hexagonal VB2 by mBEEF → D(E) averaged from about 0.4 eV below to about 0.4 eV above EF 0.366 states/eV per atom
Zr2AgIn in P4/mmm, (110) slab, 6.6 Å slab by HSE06 hybrid DFT → calculated energy band gap 0.00 eV
CaY2Ru in P4/mmm, (110) slab, 9.6 Å slab by HISS → work function Φ 3.14 eV
La6CSb2 in Fm-3m, (111) surface, 5.8 Å film by r²SCAN+D3(BJ) → D(E) averaged from about 0.2 eV below to about 0.2 eV above EF 1.640 states/eV per atom
ZrI3 in P63/mcm, Te substituting for I, 5.56% Te by r²SCAN+D3(BJ) → calculated ε(lowest unoccupied) − ε(highest occupied) 0.000 eV
Ca3Ga5 in P21/m, neutral Ca vacancy (next to 6 Ca and 9 Ga), Ga-rich limit, 32-atom supercell by r2SCAN meta-GGA → formation energy E_f 0.86 eV
Pd3Au2Al in Cmmm, Zn substituting for Pd (13-fold site), 8.33% Zn by DFT (PBEsol) → D(E) averaged from about 0.4 eV below to about 0.4 eV above EF 0.300 states/eV per atom
Ti2C in Pnma, (100) surface, 19.8 Å film by r²SCAN+D3(BJ)-ATM → D(E) averaged from about 0.2 eV below to about 0.2 eV above EF 0.713 states/eV per atom
GeSi6C in R3m, (11-20) slab, 9.2 Å slab by PET-OMat-S (machine-learned potential) → surface energy 1.17 J m⁻²
Ba3MgGe2 in Ibam, (010) slab, 15.3 Å slab by r2SCAN meta-GGA → surface energy 0.43 J m⁻²
LaCoGe2 in Cmcm, (001) slab, 6.3 Å slab by DFT (PBEsol) → D(E) averaged from about 0.2 eV below to about 0.2 eV above EF 0.774 states/eV per atom
Ca2IrO4 in Cmmm, neutral Ir-on-Ca antisite, calculated in a cell of 28 atoms by DFT (PBEsol) → D(E) averaged from about 0.4 eV below to about 0.4 eV above EF 0.371 states/eV per atom
BaMnP2Se8 in P-3 by r²SCAN+rVV10 → maximum local spin moment 3.418 μB
Cr3Ni5 in Cmmm, Au incorporated on the Ni sublattice (site 1 of 3), on 1 of 20 sublattice sites by PET-OMat-S (machine-learned potential) → ΔE_sub 0.64 eV
Sc6FeZn5 in C2/m, Lu incorporated on the Sc sublattice (next to 1 Fe, 6 Sc and 7 Zn), on 1 of 12 sublattice sites by PET-OMAD-S (machine-learned potential) → ΔE_sub 0.24 eV
SnGePbSi5 in Cm, neutral Sn vacancy, 32-atom cell, from the pure elements by DFT-LDA (remark: doubtful: it includes the strain energy of another functional's geometry) → formation energy E_f 1.66 eV